atomic I adsorbed on Ru(0001) precovered with 0.6 cymene per nm², 1.59 nm² cell, cymene: p-cymene by RPBE//rev-vdW-DF2 (remark: the same calculation in rev-vdW-DF2 missed its lab check on clean surfaces; the clean surface's cell may differ in width) -> change in adsorption energy relative to the clean surface (positive = weaker binding) 0.11 eV
Si<sub>2</sub>H<sub>6</sub> on Co/Si-terminated CoSi(100) with 13.7 preadsorbed Si atoms per nm², in-plane cell area 1.17 nm² by r²SCAN+rVV10//rev-vdW-DF2 (remark: the same calculation in rev-vdW-DF2 missed its lab check on clean surfaces; an adsorbed state may be short-lived; it may split as it lands; the slab's lower magnetic state isn't used; it binds differently on the clean surface) -> change in adsorption energy relative to the clean surface (positive = weaker binding) 2.27 eV
SiHI2 adsorbed on Si-terminated CoSi2(111) precovered with 2.7 Me-amd per nm², 1.49 nm² cell, Me-amd: N,N'-dimethylacetamidinate by RPBE//rev-vdW-DF2 (remark: the same calculation in rev-vdW-DF2 missed its lab check on clean surfaces; the layer rearranges into a higher form than its reference, and a lower one may exist; an adsorbed state may be short-lived; the layer has a lower arrangement that the search missed; the clean surface's cell may differ in width) -> change in adsorption energy relative to the clean surface (positive = weaker binding) 1.02 eV
TiI4 adsorbed on Al-terminated γ-TiAl(110) precovered with 8.8 CH3 per nm², 1.37 nm² cell by optB88-vdW//rev-vdW-DF2 (remark: the same calculation in rev-vdW-DF2 missed its lab check on clean surfaces; the surface itself rearranges; the layer rearranges into a lower form than its reference; the layer has a lower arrangement that the search missed; the search may have missed a lower arrangement of the layer; may include a further rebuilding of the surface; the layer is metastable; it binds differently on the clean surface) -> change in adsorption energy relative to the clean surface (positive = weaker binding) 0.20 eV
Ni(CO)<sub>4</sub> adsorbed on the N(CH<sub>3</sub>)<sub>2</sub>-precovered (2.6 nm⁻²), Ni/Si-terminated NiSi(111) surface, in-plane cell area 1.16 nm² by rev-vdW-DF2 (remark: this method missed its lab check on clean surfaces; an adsorbed state may be short-lived; it binds differently on the clean surface) -> change in adsorption energy relative to the clean surface (positive = weaker binding) 0.83 eV
Co(CO)2 adsorbed on Al/Co-terminated CoAl(110) precovered with 6.6 CO per nm², 0.91 nm² cell by rev-vdW-DF2 (remark: this method missed its lab check on clean surfaces; the program warned about an electronic state; the layer rearranges into a higher form than its reference, and a lower one may exist; a ligand is bound by another atom than usual) -> change in adsorption energy relative to the clean surface (positive = weaker binding) 1.12 eV
SiH<sub>3</sub>Cl adsorbed on Si-terminated IrSi(011) (axes b < a < c) with 8.9 Cl per nm² adsorbed beforehand, in-plane cell area 1.57 nm² by rev-vdW-DF2 (remark: this method missed its lab check on clean surfaces; an adsorbed state may be short-lived) -> change in adsorption energy relative to the clean surface (positive = weaker binding) 0.13 eV
AlH(CH3)2 adsorbed on Al/Ir-terminated IrAl(110) precovered with 7.8 Cl per nm², 1.02 nm² cell by optB88-vdW//rev-vdW-DF2 (remark: the same calculation in rev-vdW-DF2 missed its lab check on clean surfaces; an adsorbed state may be short-lived; it may split as it lands; a bond is so stretched that an adsorbate may be little more than its pieces; it binds differently on the clean surface) -> change in adsorption energy relative to the clean surface (positive = weaker binding) 1.02 eV